First-principles data

Task: estimate the rev-vdW-DF2 result for interstitial hydrogen in the subsurface region of stepped Mo(321) (most favorable subsurface site in the top 2.15 Å for the most weakly adsorbed atom at a coverage of 10.8 H atoms per nm² (6 per supercell), the rest left on the surface).
Answer: smallest of the three hydrogen vibration frequencies in the rigid-lattice approximation 761 cm^-1, vibrational wavenumber of H in the frozen host (intermediate mode of three) 1464 cm^-1 and wavenumber ν̃ of the highest of three localised hydrogen vibrations in a static lattice 1758 cm^-1